1. the reaction Ru(dmpd)* + O* → Ru(CH3C(CH)CHC(CH2)CH3)* + OH* on Ru(0001), dmpd: 2,4-dimethylpentadienyl: rev-vdW-DF2 C-H bond length in the transition state (breaking bond) 1.50 angstrom, H-O bond length in the transition state (forming bond) 1.18 angstrom, TS imaginary mode frequency with a frozen slab (absolute value) 1279 1/cm, net charge on the adsorbate at the saddle point (Bader partitioning) -0.70 e, zero-point energy correction to the forward activation energy -0.12 eV